DFT results

formula  case  method  remark  result
low-density amorphous InGaZnO4 (5.53 g/cm³)  In atom (neighbours O at 2.10, 2.11 and 2.13 Å; nearest metal Zn at 3.08 Å; 2.24 Å from the defect) with the most spin in its sphere at an O vacancy holding one H (charge 0; as H on metal; the missing O was bonded to 1 In, 1 Ga and 2 Zn; nearest metals Ga at 1.9 Å, Zn at 2.0 Å, In at 2.2 Å, Zn at 2.7 Å and Ga at 3.5 Å)  LAK on r2SCAN geometries  a learned potential made the glass; it may ionize in a larger cell; this form is never the stable one in HSE06  net s spin on the atom (in its PAW sphere) 0.218 electrons; net p spin on the atom (in its PAW sphere) 0.090 electrons; net d spin on the atom (in its PAW sphere) -0.008 electrons
amorphous Ga-Zn oxide (Ga:Zn = 1:5)  Zn atom (neighbours O at 1.97, 1.99, 2.02, 2.13 and 2.25 Å; nearest metal Zn at 2.94 Å; 4.89 Å from the defect) at interstitial H (charge 0; as H on metal; nearest metals Zn at 1.7 Å, Zn at 1.8 Å, Zn at 3.0 Å, Zn at 3.1 Å and Zn at 3.3 Å)  HSE06 on r2SCAN geometries  a learned potential made the glass; this form is never the stable one in HSE06  net s spin on the atom (in its PAW sphere) -0.002 electrons; net p spin on the atom (in its PAW sphere) 0.000 electrons; net d spin on the atom (in its PAW sphere) 0.007 electrons
amorphous gallium zinc oxide with an atomic Ga:Zn ratio of 1:1  Ga atom (neighbours O at 1.80, 1.83, 1.91 and 1.96 Å; nearest metal Zn at 2.83 Å; 3.11 Å from the defect) at an O vacancy (charge +1; the missing O was bonded to 1 Ga and 3 Zn; nearest metals Zn at 1.6 Å, Zn at 1.7 Å, Zn at 2.4 Å, Ga at 3.1 Å and Ga at 3.3 Å)  DFT (r2SCAN)  a learned potential made the glass; this form is never the stable one in HSE06  net s spin on the atom (in its PAW sphere) 0.002 electrons; net p spin on the atom (in its PAW sphere) 0.000 electrons; net d spin on the atom (in its PAW sphere) 0.000 electrons
amorphous indium zinc oxide with an atomic In:Zn ratio of 1:3  Zn atom (neighbours O at 2.00, 2.04, 2.09, 2.11 and 2.37 Å; H at 1.74 Å; nearest metal Zn at 2.78 Å; 1.74 Å from the defect) at interstitial H (charge 0; as H on metal; nearest metals Zn at 1.7 Å, Zn at 1.8 Å, Zn at 2.8 Å, Zn at 2.9 Å and In at 2.9 Å)  DFT (r2SCAN)  a learned potential made the glass; the structure isn't a minimum in HSE06; this form is never the stable one in HSE06  net s spin on the atom (in its PAW sphere) -0.009 electrons; net p spin on the atom (in its PAW sphere) 0.007 electrons; net d spin on the atom (in its PAW sphere) 0.066 electrons
amorphous oxide with a metal composition of In:Ga:Zn = 2:3:1  O atom (neighbours Ga at 2.05 Å (which has 5 O), In at 2.14 Å (5 O), In at 2.16 Å (6 O), In at 2.25 Å (4 O); 5.12 Å from the defect) at an O vacancy holding one H (charge 0; as H on metal; the missing O was bonded to 1 In and 2 Ga; nearest metals In at 2.0 Å, Zn at 2.2 Å, In at 3.1 Å, Ga at 3.2 Å and Ga at 3.2 Å)  DFT (r2SCAN)  a learned potential made the glass; this form is never the stable one in HSE06  net s spin on the atom (in its PAW sphere) 0.008 electrons; net p spin on the atom (in its PAW sphere) 0.060 electrons
amorphous oxide with a metal composition of In:Ga:Zn = 1:3:2  Ga atom (neighbours O at 1.80, 1.83 and 1.89 Å; nearest metal Ga at 3.17 Å; 1.89 Å from the defect) with the most spin in its sphere at an O vacancy (charge +1; the missing O was bonded to 2 Ga and 1 Zn; nearest metals Ga at 1.9 Å, Zn at 2.0 Å, Ga at 2.2 Å, Ga at 3.7 Å and Zn at 3.9 Å)  HSE06 on r2SCAN geometries  a learned potential made the glass; this form is never the stable one in HSE06  net s spin on the atom (in its PAW sphere) 0.048 electrons; net p spin on the atom (in its PAW sphere) 0.076 electrons; net d spin on the atom (in its PAW sphere) 0.010 electrons
amorphous oxide with a metal composition of In:Ga:Zn = 1:1:4  O atom (neighbours Zn at 1.93 Å (which has 4 O), Zn at 1.93 Å (4 O), Zn at 1.94 Å (3 O); 2.42 Å from the defect) at interstitial H (charge 0; as H on metal; nearest metals Zn at 1.8 Å, Zn at 1.8 Å, Ga at 3.1 Å, In at 3.1 Å and Zn at 3.2 Å)  DFT (r2SCAN)  a learned potential made the glass; the structure isn't a minimum in HSE06; this form is never the stable one in HSE06  net s spin on the atom (in its PAW sphere) 0.005 electrons; net p spin on the atom (in its PAW sphere) 0.144 electrons
amorphous oxide with a metal composition of In:Ga:Zn = 1:1:2  O atom (neighbours Ga at 1.86 Å (which has 4 O), In at 2.12 Å (5 O), In at 2.13 Å (5 O); 2.89 Å from the defect) at an O vacancy (charge +1; the missing O was bonded to 2 In and 2 Zn; nearest metals Zn at 1.8 Å, In at 2.2 Å, In at 2.5 Å, Zn at 2.6 Å and Ga at 3.3 Å)  LAK on r2SCAN geometries  a learned potential made the glass; this form is never the stable one in HSE06  net s spin on the atom (in its PAW sphere) 0.009 electrons; net p spin on the atom (in its PAW sphere) 0.064 electrons